DFT results

- wurtzite BeSe (space group P63mc, no. 186), shear strain of +1.5% between the [1-100] and [11-20] directions: evGW0@r2SCAN computed minimum direct band gap 5.487 eV [experimental value: unstrained BeSe (zincblende, F-43m): smallest direct gap 5.5 eV (direct gap at zone centre)]
- In4HfO8 (space group C2/m, no. 12): PBEsol Debye temperature from elastic constants 342.8 K
- Cd3ZnSe3Te (space group Cm, no. 8), 4.5 GPa: r²SCAN (remark: without LO-TO splitting) top zone-centre optical mode 220 cm^-1
- Hf3Pt2SSe9 (space group P3m1, no. 156), [1-100] axis strained uniaxially by -1%: HSE06 computed band-gap energy 0.73 eV
- Ga2InN2Sb (space group Cm): HSE06 (remark: doubtful: it relaxed to a cell whose proportions differ from the given one's by over 8%) computed band-gap energy 0.00 eV
- MgIn2SnAs4 (space group I-42m, no. 121), +1.5% (001) biaxial strain, out-of-plane dimension fixed: r²SCAN E_strained − E_unstrained 4.665 meV/atom, mean biaxial stress (tension positive) 1.719 GPa
- B4P2AsSb (space group P3m1, no. 156): mBEEF ΔEf -0.06 eV atom⁻¹
- MgCdZn2Te4 (space group Amm2): r²SCAN (remark: without LO-TO splitting) top zone-centre optical mode 269 cm^-1